Computed values

When TaRh (space group Pm-3m) is calculated with PET-OMat-S (machine-learned potential) (remark: doubtful: the cell is unstable against strain in DFT), the C11 is 94.66 GPa, the C12 is 283.6 GPa and the C44 is 15.87 GPa.

When NbO (space group #129) is calculated with r2SCAN (remark: doubtful: the cell is unstable against strain in DFT), the C11 is 331.9 GPa, the C12 is 375.3 GPa, the C13 is 156.8 GPa, the C33 is 233.7 GPa and the C44 is -92.62 GPa.

When CrIr2Sn (space group Fm-3m) is calculated with MACE-MPA-0 (machine-learned potential) (remark: doubtful: the cell is unstable against strain in DFT), the C11 is 96.11 GPa, the C12 is 213.7 GPa and the C44 is 94.62 GPa.

When Sc2SbO2 (space group I4/mmm) is calculated with SevenNet-l3i5 (machine-learned potential), the C11 is 120.4 GPa, the C12 is 87.50 GPa, the C13 is 21.53 GPa, the C33 is 75.23 GPa and the C44 is -7.66 GPa.

When TiPt3SiGe (space group P-6m2) is calculated with MACE-MPA-0 (machine-learned potential), the C11 is -307.0 GPa, the C12 is 763.0 GPa, the C13 is 145.5 GPa, the C33 is 301.3 GPa and the C44 is -8.72 GPa.

When AuAgO2 (space group #166) is calculated with SevenNet-l3i5 (machine-learned potential) (remark: doubtful: the cell is unstable against strain in DFT), the C11 is -126.6 GPa, the C12 is 354.8 GPa, the C13 is 127.5 GPa, the C33 is 291.3 GPa and the C44 is -40.95 GPa.

We ran PBEsol on RbBr3 (space group R-3m) (on the lattice of KBr3) and found that its C11 is 11.14 GPa, its C12 is 14.34 GPa, its C13 is 14.06 GPa, its C33 is 22.70 GPa and its C44 is -1.61 GPa.

We ran HSE06 on TiRhAgSn (space group #216) (remark: doubtful: the cell is unstable against strain in DFT) and found that its C11 is 149.4 GPa, its C12 is 165.2 GPa and its C44 is 47.31 GPa.

When Pd2Al3 (space group #194) is calculated with PET-OMAD-S (machine-learned potential) (remark: doubtful: the cell is unstable against strain in DFT), the C11 is 100.3 GPa, the C12 is 128.4 GPa, the C13 is 100.6 GPa, the C33 is 182.5 GPa and the C44 is 60.87 GPa.

We ran PET-MAD-S 1.6 (machine-learned potential) on SrInAlF6 (space group #149) (on the lattice of CaInAlF6) and found that its C11 is 62.81 GPa, its C12 is 80.08 GPa, its C13 is 35.55 GPa, its C33 is 40.87 GPa and its C44 is 10.30 GPa.

We ran HSE06 on Ba2In (space group #189) and found that its C11 is 11.32 GPa, its C12 is 27.56 GPa, its C13 is 10.96 GPa, its C33 is 29.47 GPa and its C44 is 12.96 GPa.

When Pb3ZnTe4 (space group #166) is calculated with PET-MAD-S 1.6 (machine-learned potential), the C11 is 45.39 GPa, the C12 is 45.03 GPa, the C13 is 31.69 GPa, the C33 is 68.48 GPa and the C44 is 20.34 GPa.

When InGa2BN4 (space group #160) is calculated with PET-OMat-S (machine-learned potential) (remark: doubtful: the cell is unstable against strain in DFT), the C11 is -528.2 GPa, the C12 is 895.9 GPa, the C13 is 85.47 GPa, the C33 is 430.8 GPa and the C44 is 21.47 GPa.

When CePd2In (space group #225) is calculated with PBEsol (remark: doubtful: the cell is unstable against strain in DFT), the C11 is 156.6 GPa, the C12 is 94.02 GPa and the C44 is -17.13 GPa.

When MnFeHfSn2 (space group #119) is calculated with PET-OMat-S (machine-learned potential), the C11 is 81.16 GPa, the C12 is 127.6 GPa, the C13 is 70.07 GPa, the C33 is 134.5 GPa and the C44 is 24.26 GPa.

When TlTaF6 (space group #148) is calculated with PBEsol, the C11 is 2.41 GPa, the C12 is -1.55 GPa, the C13 is 1.39 GPa, the C33 is 5.38 GPa and the C44 is 2.73 GPa.

We ran MACE-MPA-0 (machine-learned potential) on Mg2Au2AsSb (space group P3m1) and found that its C11 is 76.09 GPa, its C12 is 78.73 GPa, its C13 is 44.28 GPa, its C33 is 77.65 GPa and its C44 is 10.61 GPa.

We ran PET-MAD-S 1.6 (machine-learned potential) on Cu3LaAs2 (space group P-3m1) (remark: doubtful: the cell is unstable against strain in DFT) and found that its C11 is 157.3 GPa, its C12 is 68.89 GPa, its C13 is 51.66 GPa, its C33 is 145.0 GPa and its C44 is -1.20 GPa.

When CoIr2Ni3Si6 (space group #99) is calculated with MACE-MPA-0 (machine-learned potential), the C11 is 173.0 GPa, the C12 is 192.7 GPa, the C13 is 122.4 GPa, the C33 is 313.8 GPa and the C44 is 91.65 GPa.

We ran r2SCAN on ScGa2Al2 (space group #139) and found that its C11 is 100.4 GPa, its C12 is 94.80 GPa, its C13 is 58.57 GPa, its C33 is 148.2 GPa and its C44 is -8.09 GPa.

When ZnNiN (space group P4/mmm) is calculated with MACE-MPA-0 (machine-learned potential), the C11 is 185.6 GPa, the C12 is 92.91 GPa, the C13 is 69.80 GPa, the C33 is 523.5 GPa and the C44 is 10.49 GPa.

When Nb (space group #225) is calculated with GFN1-xTB (tight binding) (remark: doubtful: the cell is unstable against strain in DFT), the C11 is 35.34 GPa, the C12 is 109.0 GPa and the C44 is -25.55 GPa.

We ran rigid-ion Morse (force field) on BaAl2ZrO6 (space group P4/mmm) and found that its C11 is 230.0 GPa, its C12 is 232.1 GPa, its C13 is 137.8 GPa, its C33 is 315.4 GPa and its C44 is 106.5 GPa.

We ran MACE-MPA-0 (machine-learned potential) on BiMoN2 (space group #166) (remark: doubtful: it relaxed to a cell whose proportions differ from the given one's by over 8%) and found that its C11 is 141.7 GPa, its C12 is 94.08 GPa, its C13 is 116.0 GPa, its C33 is 240.1 GPa and its C44 is -27.84 GPa.